Computed values

With DFT (r2SCAN), we obtain for BaCaSe2 in R-3m a lattice constant a of 4.442 Å, a lattice constant c of 21.89 Å, a density of 4.467 g/cm³, a mean distance to the nearest neighbour of 3.095 Å and a mean distance from Se to its 6 nearest neighbours of 3.151 Å.
Calculations on TiMo₃S₆Te₂ in P3m1, no. 156 (+3% biaxial strain in the (0001) plane, other dimensions held) with r2SCAN+D3(BJ) (remark: without LO-TO splitting) yield a top optical phonon of 423 cm-1.
Calculations on Ni₂GeO₄ in Fd3̄m, no. 227 (+2% biaxial strain in the (001) plane, other dimensions held) with PET-OMat-S (machine-learned potential) (remark: without LO-TO splitting) yield a top optical phonon of 667 cm-1.
With DFT (r2SCAN), we obtain for Hg2V2O7 in C2/m (remark: doubtful: two programs disagree under PBEsol) a lattice constant b of 9.113 Å.
With MACE-MPA-0+D3(BJ) (machine-learned potential), we obtain for Cd₄SnTe₅ in R3m, no. 160 a volume of 37.1 Å³/atom.
Calculations on ScAlN₂ in I4₁/amd, no. 141 (+1.5% biaxial strain in the (001) plane, other dimensions held) with PET-OMAD-S (machine-learned potential) yield an energy relative to the unstrained cell of 6.494 meV/atom and a mean in-plane stress, positive in tension of 6.811 GPa.
Calculations on BaAg2As2 in I4/mmm (on the lattice of BaAg2Si2) with SevenNet-l3i5 (machine-learned potential) (remark: without LO-TO splitting) yield a top optical phonon of 219 cm-1.
Calculations on AgAuAl₂S₄ in I4̄, no. 82 with DFT (PBEsol) yield a hole mass (harmonic mean over directions) of 0.613 m_e and a highest zone-centre vibration of the computed cell of 437.2 cm⁻¹.